Relaxed structures from a DFT study of a neutral N atom on Si's site in clean Si(001)-2×1, strained by +3.0% in its plane

They can include metastable forms and reference structures, such as a clean host or a free molecule. Learned potentials proposed many of the starting structures, and made any amorphous part.

A slab (H32NSi223, net moment 1 μB), relaxed in r2SCAN+rVV10 with the first 64 atoms held:
256
Lattice="15.836 0 0 0 15.836 0 0 0 30" pbc="T T F"
H 1.154 1.98 6
H 2.805 1.98 6
H 5.113 1.98 6
H 6.764 1.98 6
H 9.072 1.98 6
H 10.723 1.98 6
H 13.031 1.98 6
H 14.682 1.98 6
H 1.154 5.939 6
H 2.805 5.939 6
H 5.113 5.939 6
H 6.764 5.939 6
H 9.072 5.939 6
H 10.723 5.939 6
H 13.031 5.939 6
H 14.682 5.939 6
H 1.154 9.898 6
H 2.805 9.898 6
H 5.113 9.898 6
H 6.764 9.898 6
H 9.072 9.898 6
H 10.723 9.898 6
H 13.031 9.898 6
H 14.682 9.898 6
H 1.154 13.857 6
H 2.805 13.857 6
H 5.113 13.857 6
H 6.764 13.857 6
H 9.072 13.857 6
H 10.723 13.857 6
H 13.031 13.857 6
H 14.682 13.857 6
Si 0 1.98 6.942
Si 3.959 1.98 6.942
Si 7.918 1.98 6.942
Si 11.877 1.98 6.942
Si 0 5.939 6.942
Si 3.959 5.939 6.942
Si 7.918 5.939 6.942
Si 11.877 5.939 6.942
Si 0 9.898 6.942
Si 3.959 9.898 6.942
Si 7.918 9.898 6.942
Si 11.877 9.898 6.942
Si 0 13.857 6.942
Si 3.959 13.857 6.942
Si 7.918 13.857 6.942
Si 11.877 13.857 6.942
Si 0 0 8.273
Si 3.959 0 8.273
Si 7.918 0 8.273
Si 11.877 0 8.273
Si 0 3.959 8.273
Si 3.959 3.959 8.273
Si 7.918 3.959 8.273
Si 11.877 3.959 8.273
Si 0 7.918 8.273
Si 3.959 7.918 8.273
Si 7.918 7.918 8.273
Si 11.877 7.918 8.273
Si 0 11.877 8.273
Si 3.959 11.877 8.273
Si 7.918 11.877 8.273
Si 11.877 11.877 8.273
Si 1.984 0.008 9.604
Si 5.937 0.001 9.601
Si 9.898 0.001 9.594
Si 13.852 0.007 9.611
Si 1.982 3.961 9.598
Si 5.939 3.959 9.601
Si 9.897 3.959 9.593
Si 13.854 3.961 9.605
Si 1.981 7.916 9.598
Si 5.939 7.918 9.6
Si 9.897 7.918 9.593
Si 13.854 7.916 9.605
Si 1.985 11.869 9.604
Si 5.937 11.876 9.601
Si 9.899 11.876 9.594
Si 13.852 11.87 9.611
Si 1.992 1.995 10.937
Si 5.939 1.982 10.93
Si 9.897 1.982 10.916
Si 13.845 1.993 10.949
Si 1.984 5.939 10.923
Si 5.94 5.939 10.928
Si 9.896 5.939 10.914
Si 13.852 5.939 10.936
Si 1.992 9.882 10.938
Si 5.939 9.895 10.93
Si 9.897 9.895 10.916
Si 13.844 9.884 10.95
Si 1.98 13.856 10.917
Si 5.938 13.856 10.927
Si 9.899 13.856 10.913
Si 13.855 13.857 10.931
Si 7.926 1.973 12.241
Si 0.008 5.938 12.248
Si 7.927 5.938 12.245
Si 7.926 9.903 12.241
Si 0.007 13.856 12.248
Si 3.952 13.856 12.246
Si 7.927 13.855 12.242
Si 11.867 13.857 12.248
Si 0.007 1.986 12.255
Si 3.975 2.002 12.281
Si 11.846 2 12.279
Si 3.961 5.94 12.257
Si 11.858 5.939 12.257
Si 0.007 9.892 12.254
Si 3.976 9.874 12.282
Si 11.845 9.878 12.28
Si 0.013 0.001 13.572
Si 3.952 0.002 13.574
Si 11.865 0.002 13.576
Si 0.007 3.966 13.578
Si 3.982 3.999 13.624
Si 7.927 3.953 13.561
Si 11.832 3.995 13.621
Si 0.012 7.911 13.577
Si 3.988 7.878 13.628
Si 7.931 7.924 13.562
Si 11.834 7.882 13.622
Si 0.007 11.875 13.574
Si 3.947 11.875 13.574
Si 7.927 11.879 13.569
Si 11.859 11.877 13.576
Si 7.933 15.832 13.567
Si 1.982 0.001 14.921
Si 13.859 0.002 14.871
Si 1.984 3.964 14.926
Si 6.007 3.993 14.938
Si 13.846 3.965 14.879
Si 1.988 7.915 14.926
Si 6.016 7.883 14.944
Si 13.852 7.913 14.876
Si 1.976 11.877 14.921
Si 5.937 11.879 14.867
Si 9.89 11.881 14.923
Si 13.85 11.877 14.871
Si 5.946 15.83 14.864
Si 9.897 15.831 14.922
Si 9.825 3.983 14.985
Si 9.828 7.892 14.987
Si 5.945 1.976 16.171
Si 13.856 1.981 16.185
Si 13.806 5.941 16.184
Si 5.942 9.901 16.18
Si 13.85 9.895 16.182
Si 5.938 13.855 16.18
Si 13.854 13.858 16.183
Si 1.982 1.982 16.255
Si 9.896 1.975 16.257
Si 2.019 5.939 16.25
Si 1.978 9.897 16.256
Si 9.893 9.902 16.259
Si 1.977 13.857 16.255
Si 9.896 13.857 16.261
Si 6.222 5.934 16.367
Si 9.628 5.936 16.416
Si 4.006 1.983 17.533
Si 11.916 1.983 17.546
Si 15.799 1.982 17.545
Si 7.878 2.078 17.515
Si 4.094 5.938 17.541
N 7.874 5.928 17.508
Si 15.791 5.941 17.533
Si 7.878 9.809 17.524
Si 3.998 9.893 17.54
Si 11.913 9.89 17.547
Si 15.791 9.898 17.539
Si 3.997 13.857 17.538
Si 7.874 13.86 17.536
Si 11.916 13.856 17.546
Si 15.794 13.858 17.541
Si 11.823 5.94 17.557
Si 7.894 4.241 18.658
Si 7.875 7.647 18.671
Si 7.853 0.051 18.847
Si 4.029 3.968 18.846
Si 3.998 0.005 18.857
Si 11.91 0.002 18.868
Si 15.774 0 18.867
Si 11.944 3.967 18.863
Si 15.797 3.971 18.857
Si 3.989 7.904 18.853
Si 11.912 7.91 18.872
Si 15.759 7.913 18.853
Si 7.883 11.837 18.852
Si 4.02 11.876 18.861
Si 11.94 11.873 18.866
Si 15.796 11.877 18.861
Si 9.875 4.045 19.982
Si 9.838 7.841 19.999
Si 1.967 0.004 20.074
Si 9.864 0.014 20.061
Si 2.003 3.979 20.05
Si 1.948 7.903 20.054
Si 1.992 11.876 20.072
Si 9.908 11.867 20.062
Si 5.998 4.048 20.208
Si 5.953 7.832 20.208
Si 5.929 0.02 20.281
Si 13.84 0.006 20.304
Si 13.879 3.977 20.298
Si 13.839 7.906 20.304
Si 5.964 11.867 20.282
Si 13.877 11.87 20.305
Si 1.997 1.998 21.328
Si 9.841 2.029 21.273
Si 1.952 9.886 21.33
Si 9.832 9.86 21.285
Si 9.883 13.858 21.338
Si 1.977 5.939 21.359
Si 9.894 5.939 21.371
Si 1.986 13.857 21.369
Si 5.981 2.034 21.601
Si 5.997 9.845 21.584
Si 5.975 13.861 21.642
Si 13.828 1.999 21.657
Si 5.943 5.938 21.674
Si 13.85 5.94 21.693
Si 13.853 9.882 21.67
Si 13.844 13.857 21.672
Si 8.043 1.939 22.829
Si 0.114 1.973 22.822
Si 3.859 2.136 22.804
Si 11.699 2.122 22.798
Si 8.041 9.768 22.846
Si 3.873 9.869 22.762
Si 11.715 9.935 22.792
Si 3.885 13.828 22.828
Si 11.737 13.778 22.846
Si 3.84 5.83 22.87
Si 11.745 5.839 22.882
Si 0.123 6.041 22.887
Si 8.037 6.041 22.876
Si 0.129 9.783 22.86
Si 0.117 13.889 22.862
Si 8.046 13.941 22.856
Si 10.863 0.029 23.479
Si 10.833 7.893 23.528
Si 8.883 11.853 23.507
Si 3.109 0.055 23.617
Si 1.052 3.999 23.565
Si 8.924 3.986 23.557
Si 2.926 7.87 23.555
Si 0.869 11.84 23.725
Si 0.84 0.028 23.948
Si 3.168 11.839 23.871
Si 8.651 0.032 24.141
Si 11.116 11.837 24.104
Si 3.281 3.96 24.242
Si 11.154 3.957 24.248
Si 0.707 7.917 24.246
Si 8.614 7.914 24.259

A slab (H32NSi223, net moment 3 μB), relaxed in r2SCAN+rVV10 with the first 64 atoms held:
256
Lattice="15.836 0 0 0 15.836 0 0 0 30" pbc="T T F"
H 1.154 1.98 6
H 2.805 1.98 6
H 5.113 1.98 6
H 6.764 1.98 6
H 9.072 1.98 6
H 10.723 1.98 6
H 13.031 1.98 6
H 14.682 1.98 6
H 1.154 5.939 6
H 2.805 5.939 6
H 5.113 5.939 6
H 6.764 5.939 6
H 9.072 5.939 6
H 10.723 5.939 6
H 13.031 5.939 6
H 14.682 5.939 6
H 1.154 9.898 6
H 2.805 9.898 6
H 5.113 9.898 6
H 6.764 9.898 6
H 9.072 9.898 6
H 10.723 9.898 6
H 13.031 9.898 6
H 14.682 9.898 6
H 1.154 13.857 6
H 2.805 13.857 6
H 5.113 13.857 6
H 6.764 13.857 6
H 9.072 13.857 6
H 10.723 13.857 6
H 13.031 13.857 6
H 14.682 13.857 6
Si 0 1.98 6.942
Si 3.959 1.98 6.942
Si 7.918 1.98 6.942
Si 11.877 1.98 6.942
Si 0 5.939 6.942
Si 3.959 5.939 6.942
Si 7.918 5.939 6.942
Si 11.877 5.939 6.942
Si 0 9.898 6.942
Si 3.959 9.898 6.942
Si 7.918 9.898 6.942
Si 11.877 9.898 6.942
Si 0 13.857 6.942
Si 3.959 13.857 6.942
Si 7.918 13.857 6.942
Si 11.877 13.857 6.942
Si 0 0 8.273
Si 3.959 0 8.273
Si 7.918 0 8.273
Si 11.877 0 8.273
Si 0 3.959 8.273
Si 3.959 3.959 8.273
Si 7.918 3.959 8.273
Si 11.877 3.959 8.273
Si 0 7.918 8.273
Si 3.959 7.918 8.273
Si 7.918 7.918 8.273
Si 11.877 7.918 8.273
Si 0 11.877 8.273
Si 3.959 11.877 8.273
Si 7.918 11.877 8.273
Si 11.877 11.877 8.273
Si 1.985 0.008 9.604
Si 5.937 0.001 9.601
Si 9.899 0.001 9.594
Si 13.852 0.007 9.611
Si 1.982 3.961 9.598
Si 5.939 3.96 9.6
Si 9.897 3.96 9.593
Si 13.854 3.961 9.605
Si 1.982 7.916 9.598
Si 5.939 7.918 9.6
Si 9.897 7.918 9.593
Si 13.854 7.916 9.605
Si 1.984 11.869 9.604
Si 5.937 11.876 9.601
Si 9.898 11.876 9.594
Si 13.852 11.87 9.611
Si 1.992 1.995 10.938
Si 5.939 1.982 10.93
Si 9.898 1.982 10.917
Si 13.845 1.994 10.95
Si 1.983 5.938 10.923
Si 5.94 5.938 10.928
Si 9.896 5.939 10.915
Si 13.852 5.938 10.936
Si 1.991 9.882 10.937
Si 5.938 9.895 10.93
Si 9.897 9.894 10.917
Si 13.845 9.883 10.949
Si 1.98 13.857 10.917
Si 5.937 13.857 10.927
Si 9.899 13.857 10.913
Si 13.855 13.857 10.931
Si 7.926 1.974 12.241
Si 0.008 5.938 12.248
Si 7.926 5.939 12.246
Si 7.925 9.902 12.241
Si 0.008 13.857 12.248
Si 3.952 13.857 12.246
Si 7.926 13.857 12.241
Si 11.867 13.857 12.247
Si 0.008 1.985 12.254
Si 3.975 2.004 12.282
Si 11.846 2.001 12.28
Si 3.961 5.938 12.257
Si 11.859 5.939 12.257
Si 0.008 9.891 12.255
Si 3.975 9.875 12.281
Si 11.846 9.877 12.28
Si 0.007 0.001 13.573
Si 3.947 0.003 13.573
Si 11.86 0.002 13.575
Si 0.013 3.966 13.577
Si 3.987 4 13.628
Si 7.932 3.953 13.562
Si 11.836 3.997 13.624
Si 0.008 7.91 13.579
Si 3.981 7.878 13.624
Si 7.924 7.923 13.563
Si 11.834 7.881 13.623
Si 0.012 11.875 13.571
Si 3.952 11.876 13.573
Si 7.932 11.88 13.566
Si 11.866 11.876 13.575
Si 7.927 15.834 13.568
Si 1.976 0.001 14.92
Si 13.85 0.001 14.871
Si 1.988 3.963 14.927
Si 6.016 3.994 14.943
Si 13.854 3.965 14.879
Si 1.984 7.913 14.927
Si 6.004 7.883 14.943
Si 13.849 7.911 14.882
Si 1.982 11.876 14.92
Si 5.945 11.882 14.863
Si 9.896 11.881 14.919
Si 13.859 11.876 14.871
Si 5.937 15.834 14.866
Si 9.89 15.833 14.92
Si 9.828 3.985 14.987
Si 9.824 7.892 14.983
Si 5.943 1.977 16.179
Si 13.853 1.982 16.184
Si 13.812 5.936 16.191
Si 5.941 9.903 16.175
Si 13.856 9.897 16.186
Si 5.937 13.857 16.178
Si 13.853 13.856 16.182
Si 1.979 1.981 16.256
Si 9.894 1.975 16.256
Si 2.02 5.938 16.252
Si 1.98 9.896 16.255
Si 9.895 9.9 16.252
Si 1.976 13.857 16.254
Si 9.895 13.856 16.257
Si 6.219 5.94 16.37
Si 9.628 5.942 16.416
Si 4 1.985 17.537
Si 11.913 1.986 17.545
Si 15.795 1.981 17.542
Si 7.879 2.073 17.521
Si 4.089 5.934 17.549
N 7.874 5.947 17.508
Si 15.798 5.937 17.542
Si 7.879 9.801 17.512
Si 4 9.895 17.537
Si 11.913 9.892 17.542
Si 15.8 9.897 17.545
Si 3.996 13.855 17.537
Si 7.875 13.854 17.531
Si 11.914 13.855 17.542
Si 15.794 13.858 17.54
Si 11.823 5.939 17.559
Si 7.876 4.238 18.665
Si 7.895 7.642 18.662
Si 7.885 0.041 18.846
Si 7.855 11.826 18.84
Si 4.026 0.003 18.855
Si 11.94 0.002 18.862
Si 15.796 0.001 18.864
Si 3.985 3.964 18.863
Si 11.911 3.967 18.867
Si 15.766 3.96 18.863
Si 4.026 7.909 18.85
Si 11.945 7.912 18.865
Si 15.8 7.912 18.862
Si 3.992 11.876 18.863
Si 11.905 11.872 18.861
Si 15.767 11.881 18.866
Si 9.837 4.038 19.994
Si 9.876 7.835 19.986
Si 2 0.001 20.067
Si 9.907 0.008 20.059
Si 1.95 3.963 20.083
Si 2.004 7.906 20.058
Si 1.956 11.878 20.082
Si 9.863 11.864 20.058
Si 5.958 4.048 20.204
Si 5.998 7.835 20.208
Si 5.969 0.01 20.276
Si 13.874 0.002 20.302
Si 13.836 3.975 20.299
Si 13.881 7.908 20.303
Si 5.933 11.857 20.271
Si 13.831 11.868 20.297
Si 9.833 2.018 21.278
Si 1.975 9.884 21.342
Si 9.84 9.853 21.275
Si 9.884 13.854 21.334
Si 1.962 1.967 21.36
Si 1.978 5.943 21.363
Si 9.895 5.937 21.37
Si 1.977 13.872 21.365
Si 6.01 2.033 21.574
Si 5.982 9.851 21.599
Si 5.983 13.847 21.629
Si 13.837 1.995 21.654
Si 5.944 5.941 21.671
Si 13.85 5.939 21.688
Si 13.839 9.887 21.665
Si 13.843 13.848 21.665
Si 11.709 1.942 22.789
Si 3.904 2.01 22.776
Si 8.048 2.109 22.841
Si 3.861 9.758 22.805
Si 11.702 9.766 22.794
Si 8.042 9.946 22.832
Si 3.896 13.869 22.815
Si 11.738 13.935 22.842
Si 0.097 2.083 22.858
Si 8.038 5.841 22.873
Si 0.123 5.851 22.876
Si 11.747 6.039 22.88
Si 3.84 6.05 22.861
Si 0.117 9.97 22.854
Si 0.111 13.758 22.858
Si 8.049 13.77 22.852
Si 8.891 0.022 23.495
Si 2.947 4 23.548
Si 10.837 3.988 23.529
Si 2.982 11.828 23.503
Si 10.857 11.853 23.476
Si 0.825 0.007 23.637
Si 1.018 7.914 23.554
Si 8.92 7.897 23.554
Si 3.177 0.027 23.862
Si 11.122 0.039 24.107
Si 0.72 3.96 24.217
Si 3.249 7.926 24.213
Si 11.151 7.926 24.236
Si 8.646 11.85 24.154
Si 0.757 11.859 24.178
Si 8.616 3.966 24.251

A slab (H32NSi223, net moment 1 μB), relaxed in r2SCAN+rVV10 with the first 64 atoms held:
256
Lattice="15.836 0 0 0 15.836 0 0 0 30" pbc="T T F"
H 1.154 1.98 6
H 2.805 1.98 6
H 5.113 1.98 6
H 6.764 1.98 6
H 9.072 1.98 6
H 10.723 1.98 6
H 13.031 1.98 6
H 14.682 1.98 6
H 1.154 5.939 6
H 2.805 5.939 6
H 5.113 5.939 6
H 6.764 5.939 6
H 9.072 5.939 6
H 10.723 5.939 6
H 13.031 5.939 6
H 14.682 5.939 6
H 1.154 9.898 6
H 2.805 9.898 6
H 5.113 9.898 6
H 6.764 9.898 6
H 9.072 9.898 6
H 10.723 9.898 6
H 13.031 9.898 6
H 14.682 9.898 6
H 1.154 13.857 6
H 2.805 13.857 6
H 5.113 13.857 6
H 6.764 13.857 6
H 9.072 13.857 6
H 10.723 13.857 6
H 13.031 13.857 6
H 14.682 13.857 6
Si 0 1.98 6.942
Si 3.959 1.98 6.942
Si 7.918 1.98 6.942
Si 11.877 1.98 6.942
Si 0 5.939 6.942
Si 3.959 5.939 6.942
Si 7.918 5.939 6.942
Si 11.877 5.939 6.942
Si 0 9.898 6.942
Si 3.959 9.898 6.942
Si 7.918 9.898 6.942
Si 11.877 9.898 6.942
Si 0 13.857 6.942
Si 3.959 13.857 6.942
Si 7.918 13.857 6.942
Si 11.877 13.857 6.942
Si 0 0 8.273
Si 3.959 0 8.273
Si 7.918 0 8.273
Si 11.877 0 8.273
Si 0 3.959 8.273
Si 3.959 3.959 8.273
Si 7.918 3.959 8.273
Si 11.877 3.959 8.273
Si 0 7.918 8.273
Si 3.959 7.918 8.273
Si 7.918 7.918 8.273
Si 11.877 7.918 8.273
Si 0 11.877 8.273
Si 3.959 11.877 8.273
Si 7.918 11.877 8.273
Si 11.877 11.877 8.273
Si 1.985 0.008 9.604
Si 5.937 0.001 9.601
Si 9.899 0.001 9.594
Si 13.852 0.007 9.611
Si 1.982 3.961 9.598
Si 5.939 3.959 9.6
Si 9.897 3.959 9.593
Si 13.854 3.961 9.605
Si 1.982 7.916 9.598
Si 5.939 7.918 9.6
Si 9.898 7.918 9.593
Si 13.854 7.916 9.605
Si 1.984 11.869 9.604
Si 5.937 11.877 9.601
Si 9.899 11.876 9.594
Si 13.852 11.87 9.611
Si 1.992 1.995 10.938
Si 5.939 1.982 10.93
Si 9.897 1.982 10.917
Si 1.984 5.938 10.923
Si 5.94 5.938 10.928
Si 9.896 5.938 10.914
Si 13.852 5.938 10.936
Si 1.992 9.882 10.937
Si 5.938 9.896 10.929
Si 9.897 9.895 10.916
Si 13.845 9.884 10.949
Si 1.98 13.857 10.917
Si 5.937 13.857 10.927
Si 9.899 13.857 10.913
Si 13.855 13.857 10.931
Si 13.844 1.993 10.95
Si 7.926 1.973 12.241
Si 0.008 5.938 12.248
Si 7.927 5.938 12.245
Si 7.926 9.903 12.24
Si 0.007 13.857 12.248
Si 3.952 13.858 12.247
Si 7.927 13.858 12.241
Si 11.867 13.857 12.248
Si 0.007 1.985 12.255
Si 3.975 2.003 12.282
Si 11.845 2 12.281
Si 3.961 5.938 12.256
Si 11.859 5.938 12.257
Si 0.007 9.891 12.254
Si 3.975 9.875 12.281
Si 11.846 9.877 12.279
Si 0.007 0.001 13.574
Si 3.947 0.003 13.574
Si 11.859 0.001 13.577
Si 0.012 3.965 13.577
Si 3.988 3.999 13.628
Si 7.932 3.952 13.562
Si 11.835 3.997 13.624
Si 0.007 7.91 13.578
Si 3.981 7.878 13.624
Si 7.926 7.924 13.561
Si 11.833 7.882 13.621
Si 0.012 11.875 13.571
Si 3.952 11.876 13.573
Si 7.933 11.88 13.566
Si 11.865 11.876 13.576
Si 7.927 15.834 13.57
Si 1.976 0.001 14.922
Si 13.85 0.001 14.873
Si 1.988 3.963 14.927
Si 6.017 3.994 14.943
Si 13.853 3.965 14.878
Si 1.983 7.913 14.925
Si 6.007 7.883 14.939
Si 13.847 7.911 14.879
Si 1.982 11.876 14.92
Si 5.945 11.882 14.863
Si 9.897 11.881 14.921
Si 13.859 11.875 14.87
Si 5.937 15.833 14.868
Si 9.89 15.832 14.923
Si 9.828 3.985 14.988
Si 9.824 7.894 14.983
Si 5.942 1.977 16.18
Si 13.852 1.982 16.185
Si 13.809 5.937 16.187
Si 5.943 9.902 16.171
Si 13.856 9.895 16.184
Si 5.937 13.856 16.18
Si 13.853 13.855 16.183
Si 1.978 1.981 16.257
Si 9.893 1.975 16.26
Si 2.019 5.938 16.251
Si 1.98 9.895 16.254
Si 9.895 9.901 16.254
Si 1.976 13.856 16.255
Si 9.895 13.856 16.261
Si 6.221 5.941 16.366
Si 9.628 5.942 16.416
Si 3.999 1.986 17.54
Si 11.914 1.985 17.548
Si 15.794 1.981 17.543
Si 7.877 2.071 17.524
Si 4.094 5.937 17.542
Si 15.794 5.938 17.538
N 7.874 5.951 17.508
Si 7.878 9.799 17.513
Si 4.003 9.894 17.531
Si 11.915 9.892 17.543
Si 15.798 9.895 17.544
Si 3.995 13.854 17.539
Si 7.873 13.853 17.534
Si 11.915 13.855 17.546
Si 15.793 13.856 17.542
Si 11.823 5.938 17.558
Si 7.872 4.235 18.671
Si 7.895 7.638 18.66
Si 7.884 0.04 18.849
Si 4.031 7.908 18.845
Si 7.851 11.825 18.844
Si 4.023 0.002 18.857
Si 11.944 0.002 18.867
Si 15.797 0 18.862
Si 3.986 3.972 18.857
Si 11.911 3.967 18.87
Si 15.763 3.965 18.86
Si 11.947 7.911 18.864
Si 15.801 7.91 18.861
Si 3.993 11.87 18.858
Si 11.907 11.872 18.864
Si 15.767 11.876 18.866
Si 9.836 4.037 19.995
Si 9.878 7.834 19.982
Si 2.009 7.903 20.05
Si 1.996 0.002 20.069
Si 9.908 0.008 20.059
Si 1.95 3.98 20.07
Si 1.958 11.863 20.075
Si 9.862 11.864 20.057
Si 5.951 4.049 20.209
Si 5.999 7.832 20.208
Si 5.965 0.009 20.278
Si 13.879 0.002 20.308
Si 13.837 3.974 20.303
Si 13.882 7.906 20.303
Si 5.927 11.854 20.276
Si 13.832 11.867 20.303
Si 1.956 1.986 21.34
Si 9.831 2.016 21.28
Si 1.981 9.876 21.336
Si 9.841 9.851 21.272
Si 9.882 13.854 21.334
Si 1.98 5.947 21.361
Si 9.894 5.938 21.369
Si 1.973 13.858 21.355
Si 5.998 2.031 21.579
Si 5.978 9.846 21.601
Si 5.973 13.848 21.633
Si 13.846 1.996 21.663
Si 5.939 5.943 21.676
Si 13.85 5.94 21.691
Si 13.838 9.883 21.666
Si 13.85 13.847 21.673
Si 11.712 1.94 22.79
Si 3.879 2.01 22.764
Si 8.042 2.109 22.842
Si 3.859 9.738 22.815
Si 11.701 9.761 22.795
Si 8.042 9.943 22.829
Si 0.121 9.951 22.849
Si 3.878 13.872 22.809
Si 11.738 13.935 22.841
Si 0.115 2.091 22.857
Si 8.036 5.841 22.873
Si 0.124 5.855 22.88
Si 11.746 6.039 22.881
Si 3.838 6.063 22.875
Si 0.126 13.756 22.862
Si 8.044 13.771 22.851
Si 8.886 0.023 23.5
Si 2.93 4.018 23.54
Si 10.837 3.985 23.534
Si 2.98 11.81 23.495
Si 10.859 11.851 23.48
Si 1.031 7.906 23.57
Si 8.923 7.895 23.558
Si 0.846 0.01 23.657
Si 3.14 0.028 23.827
Si 11.117 0.038 24.106
Si 8.648 11.849 24.144
Si 0.716 3.967 24.222
Si 8.615 3.965 24.25
Si 11.152 7.924 24.242
Si 0.765 11.843 24.153
Si 3.265 7.924 24.259
